We ran rev-vdW-DF2 on MnGe3SSe3 (Pm) and found that its largest atomic spin magnetic moment is 4.269 Bohr magnetons.

We ran DFT-PBEsol on Cs4V2S5 (Cm) (-2.4% isotropic strain within the (010) plane) and found that its largest atomic spin magnetic moment is 1.407 Bohr magnetons, its E_strain is 2.488 meV per atom and its avg. in-plane stress (+ = tension) is -0.461 GPa.

We ran DFT-PBE on WCrO4 (P-421m) (+3% biaxial strain in the (110) plane) and found that its largest atomic spin magnetic moment is 1.926 Bohr magnetons.

We ran DFT-r2SCAN on Rb4MgFe3F12 (C222) and found that its largest atomic spin magnetic moment is 3.730 Bohr magnetons.

We ran DFT-PBE on MgCoPCl (I-4m2) (remark: not the ground state) and found that its largest atomic spin magnetic moment is 1.760 Bohr magnetons.

We ran HSE03 on AgCrHfS4 (P2/m) and found that its largest atomic spin magnetic moment is 3.049 Bohr magnetons.

When NaBa2Fe3O6 (Fmmm) is calculated with DFT-r2SCAN, the largest atomic spin magnetic moment is 3.540 Bohr magnetons.

We ran PBE+U on monazite-type lead(II) chromate and found that its largest atomic spin magnetic moment is 0.000 Bohr magnetons.